{"compound": "Bi₂Ni₂S₅", "space_group": "C2/m", "method": "r2SCAN+rVV10", "average volume per atom [Å³ per atom]": 20}
{"compound": "BeC₂", "space_group": "P6/mmm", "method": "r2SCAN meta-GGA", "mass per unit volume [g/cm³]": 1.45, "energy above the convex hull of competing phases [meV per atom]": 525, "crystal binding energy relative to isolated atoms [eV per atom]": 5.96, "DOS at E_F [per eV per atom]": 0.13}